Computed values

Formula	System	Functional	Remark	Transition level above valence band of GaAs (+1/0) [eV]	Transition level above valence band of GaAs (0/-1) [eV]
As3≡Ga• dangling bond near the HfO2/GaAs(110) interface	0.9 Å inside GaAs from its lower (110) interface with HfO2 (interface 2)	DFT-HSE06	one site in one model; this method failed its lab check on Si and SiC	1.12	1.14